tetragonal LaMnFeSi2 (I-4m2); PBEsol; volume: 16.2 Å³ per atom
rhombohedral ZrSi5C6 (R3); LAK; electron effective mass: 0.50 electron masses
Ga2AlP2As (Imm2), +3% biaxial strain in the (010) plane, other dimensions held; r2SCAN; energy relative to the unstrained cell: 22.50 meV/atom; mean in-plane stress, positive in tension: 5.435 GPa
rhombohedral BSiAsN4 (R3); HSE06; volume: 12.8 Å³ per atom